## unimolecular decomposition of SiFBrI₂(g) to SiFBrI(g) and I(g)
B2GP-PLYP-D3(BJ)//ωB97X-D3(BJ) results
remark: not checked against measurements
bond dissociation energy at 0 K: 3.03 eV

## unimolecular decomposition of BClBr₂(g) to BClBr(g) and Br(g)
r2SCAN-D4//ωB97X-D3(BJ) results
remark: not checked against measurements
bond dissociation energy at 0 K: 4.14 eV

## unimolecular decomposition of SiI₂(g) to SiI(g) and I(g)
B2GP-PLYP-D3(BJ)//ωB97X-D3(BJ) results
remark: not checked against measurements
bond dissociation energy at 0 K: 2.84 eV

## Pd(allyl)(g) → Pd(g) + allyl(g)
ωB97M-V//ωB97X-D3(BJ) results
remark: not checked against measurements
bond dissociation energy at 0 K: 1.46 eV

## gas-phase dissociation SeMeCl → SeCl + CH3
B2GP-PLYP-D3(BJ)//ωB97X-D3(BJ) results
remark: not checked against measurements
bond dissociation energy at 0 K: 2.53 eV

## unimolecular decomposition of SiH₂Br₂(g) to SiHBr₂(g) and H(g)
ωB97M-V//ωB97X-D3(BJ) results
remark: not checked against measurements
bond dissociation energy at 0 K: 3.82 eV

## bond scission in a free FeF(CO)₃ molecule to form FeF(CO)₂ and CO
r2SCAN-D4//ωB97X-D3(BJ) results
remark: not checked against measurements; a ground state's spin is unsure
bond dissociation energy at 0 K: 1.11 eV

## gas-phase dissociation TaCl(NMe2) → Ta(NMe2) + Cl
r2SCAN-D4//ωB97X-D3(BJ) results
remark: not checked against measurements; a ground state's spin is unsure
bond dissociation energy at 0 K: 5.18 eV

## the gas-phase dissociation SiH2(OMe) → SiH2 + OCH3
B2GP-PLYP-D3(BJ)//ωB97X-D3(BJ) results
remark: not checked against measurements
bond dissociation energy at 0 K: 3.80 eV

## unimolecular decomposition of ZrF₂Cl₂(g) to ZrF₂Cl(g) and Cl(g)
r2SCAN-D4//ωB97X-D3(BJ) results
remark: not checked against measurements
bond dissociation energy at 0 K: 5.05 eV

## gas-phase dissociation SiH3CH2SiH2Me → SiH3CH2SiH2 + CH3, parent molecule: 1,3-disilabutane
B2GP-PLYP-D3(BJ)//ωB97X-D3(BJ) results
remark: not checked against measurements
bond dissociation energy at 0 K: 3.70 eV

## the gas-phase dissociation OH → O + H
PBE0-D3(BJ)//ωB97X-D3(BJ) results
remark: not checked against measurements
bond dissociation energy at 0 K: 4.31 eV

## the gas-phase dissociation AsI3 → AsI2 + I
ωB97M-V//ωB97X-D3(BJ) results
remark: not checked against measurements
bond dissociation energy at 0 K: 1.75 eV

## gas-phase dissociation GeCl3(NMe2) → GeCl2(NMe2) + Cl
r2SCAN-D4//ωB97X-D3(BJ) results
remark: not checked against measurements
bond dissociation energy at 0 K: 3.61 eV

## unimolecular decomposition of InBr₂I(g) to InBr₂(g) and I(g)
CCSD(T)//ωB97X-D3(BJ) results
remark: not checked against measurements
bond dissociation energy at 0 K: 2.57 eV

## the gas-phase dissociation HfCl3Br → HfCl2Br + Cl
PBE0-D3(BJ)//ωB97X-D3(BJ) results
remark: not checked against measurements
bond dissociation energy at 0 K: 5.18 eV